{"formula": "single Cu atom adsorbed on a pseudomorphic Co bilayer on Rh(111)", "xc": "DFT-PBEsol", "remark": "the added element's arrangement is assumed", "hcp−fcc hollow-site energy difference [eV]": -0.029}
{"formula": "single Al atom adsorbed on the Ir(111) surface at a biaxial tensile strain of 1.5%", "xc": "r²SCAN+rVV10", "hcp−fcc hollow-site energy difference [eV]": -0.175}